When a rutile TiO2 supercell (8 formula units) with 4 Ga and 4 Ta substituting for Ti atoms (most stable configuration found, fully relaxed, P-421m symmetry, ideal rutile axes, a ≤ b) is calculated with PBEsol (remark: not checked against measurements), the length of lattice vector a is 4.640 Å, the cell parameter along the b axis is 4.640 Å, the unit-cell edge length c is 3.032 Å and the unit-cell volume per formula unit (V/Z) is 32.63 Å³.

We ran LDA on anatase-type TiO2 with Ce occupying 2 of the Ti sites in 8 formula units (space group P-1, single quasi-random configuration, relaxed stress-free cell, referred to ideal anatase axes with a ≤ b) (remark: not checked against measurements; the anatase cell is partly reconstructed) and found that its length of lattice vector a is 3.695 Å, its cell parameter along the b axis is 3.805 Å, its unit-cell edge length c is 10.508 Å, its unit-cell volume per formula unit (V/Z) is 36.29 Å³ and its greatest deviation of any interaxial angle from 90° is 10.3 deg.

When Sr/Mo co-substituted Pca2₁ ZrO2 (Sr on 6.25% of cation sites, Mo on 6.25% of cation sites) (stress-free, Zr28Sr2Mo2O64 SQS supercell, one configuration) is calculated with LDA (remark: not checked against measurements), the unit-cell dimension a is 5.223 Å, the unit-cell edge b is 5.044 Å and the cell parameter c is 5.062 Å.

When vacancy-compensated Cd-doped Pca2₁ ZrO2, Cd on 9.38% of cation sites and vacancies on 4.69% of O sites (stress-free, Zr29Cd3O61 SQS supercell, one configuration) is calculated with PBEsol (remark: not checked against measurements; the polar phase is strongly distorted), the unit-cell dimension a is 5.227 Å, the unit-cell edge b is 5.075 Å and the cell parameter c is 5.127 Å.